- the transition state of the gas-phase ligand exchange NbH3Cp2 + AlCl3 → NbH3CpCl + AlCpCl2, singlet path, step 2 of 2: ωB97X-D3(BJ) Nb-C distance (bond that the reaction breaks) 2.90 Å, Nb-C Mayer bond order (bond that the reaction breaks) 0.23, Al-Cl distance (bond that the reaction breaks) 2.21 Å, Al-Cl Mayer bond order (bond that the reaction breaks) 0.82, Nb-Cl distance (bond that the reaction forms) 2.60 Å, Nb-Cl Mayer bond order (bond that the reaction forms) 0.49